Computed values

When Rb2Zn2H4ClF (I4/mmm) is calculated with rVV10, the formation energy is -0.69 eV per atom.

We ran r2SCAN+D3(BJ) on RbCa2Cl5 (Immm) (under 1.5 GPa pressure) and found that its static dielectric constant is 6.7.

We ran MACE-MPA-0 (machine-learned potential) on Mg2Hg3O5 (I4/mmm) (remark: without LO-TO splitting) and found that its highest zone-center phonon frequency is 466 cm⁻¹.

We ran DFT-PBEsol on Sr2N2Cl (C2/c) (-2% (001) biaxial strain) and found that its density of states within about 0.2 eV of the Fermi level is 0.455 states/eV per atom, its energy relative to the unstrained cell is 4.758 meV/atom and its mean in-plane stress, positive in tension is -1.988 GPa.

When Lu2RuNi3 (R-3m) is calculated with rev-vdW-DF2, the density of states within about 0.2 eV of the Fermi level is 0.949 states/eV per atom.

We ran r2SCAN+rVV10 on Al4Te2SeS (R3m) and found that its volume is 27.1 Å³ per atom.

When TlCu3O2 (P-3m1) is calculated with MACE-MPA-0 (machine-learned potential), the elastic constant C44 is 7.98 GPa, the Poisson's ratio (Hill average) is 0.346, the longitudinal speed of sound in a polycrystal is 2.293 km/s, the transverse speed of sound in a polycrystal is 1.112 km/s and the elastic Debye temperature is 143.0 K.

We ran r2SCAN+D3(BJ) on YTiNO2 (I212121) and found that its mean electronic relative permittivity is 7.162 and its long-wavelength refractive index (mean over directions) is 2.676.

We ran r2SCAN+D3(BJ)-ATM on Zr2WN (P63/mmc) and found that its formation energy is -0.72 eV per atom.

When MgCd2Te3 (Cmc21) (-0.75% axial strain in the [001] direction) is calculated with DFT-r2SCAN, the lattice constant a is 13.86 Å, the lattice constant b is 8.002 Å, the lattice constant c is 7.502 Å, the density is 5.045 g/cm³, the mean distance to the nearest neighbour is 2.808 Å and the shortest distance from Mg to its first shell of neighbours is 2.792 Å.

When SrPbSn2O6 (R3) is calculated with DFT-PBEsol, the lowest optical phonon at the zone centre (negative if imaginary) is 88.72 cm⁻¹, the mean electronic relative permittivity is 4.781, the long-wavelength refractive index (mean over directions) is 2.187 and the birefringence (extraordinary less ordinary index) is -0.013.

When PtN2 (Pa-3) (+1.5% uniaxial strain along [001], other dimensions held) is calculated with sX-LDA, the calculated band gap is 1.55 eV.

When Sc5TiW2Zn4 (I4mm) is calculated with DFT-PBEsol, the formation energy is -0.12 eV per atom.

We ran DFT-r2SCAN on PdPbF6 (R-3) and found that its lattice constant c is 15.17 Å, its density is 5.751 g/cm³, its mean distance to the nearest neighbour is 1.986 Å, its shortest distance from Pb to its first shell of neighbours is 2.461 Å and its longest distance from Pb to its first shell of neighbours is 2.461 Å.

When InGaTe2 (P3m1) (+2.4% (0001) biaxial strain) is calculated with r2SCAN+D3(BJ), the energy relative to the unstrained cell is 8.718 meV/atom and the mean in-plane stress, positive in tension is 1.691 GPa.

We ran DFT-r2SCAN on In4Sb3P (Cm) and found that its mean distance from Sb to its 4 nearest neighbours is 2.816 Å and its mean distance from P to its 4 nearest neighbours is 2.641 Å.